Q: What does LAK give for an O vacancy in a stack of monoclinic HfO2(010) between TiN(001) electrodes with 7.5 more O per nm² (9.2 Å from the electrode's outer plane at interface 2, in the monoclinic HfO2, at a site bonded to 3 Hf, 9.4×10¹³ per cm²) (remark: one site in one model; another charge is nearly as low)?
A: The charge state q(E_F = E_F,electrode) is 1 e and the number of electrons transferred from the defect to the electrode (Bader) is 0.36.